Simulation summary

- free-standing (100) slab of tetragonal (P42/nmc) Hf0.5Zr0.5O2 with 8 cation layers, top and bottom each with 1 replacement(s) of one O by 2 Cl per 37 Å² cell, alternating atomic layers of Hf and Zr, (hkl) in the 3.6 × 3.6 × 5.2 Å setting: r2SCAN+rVV10 (remark: not checked against measurements) average bond distance of surface chlorine coordinated by 1 cation 2.36 angstrom, mean net atomic charge from Bader analysis for surface chlorine bound to 1 cation -0.64 e, average metal–chlorine bond distance for surface Cl bonded to 2 cations 2.73 angstrom, average Bader charge of 2-fold coordinated surface Cl -0.70 e, average metal–oxygen bond distance for surface O bonded to 3 cations 2.08 angstrom, average Bader charge of 3-fold coordinated surface O -1.29 e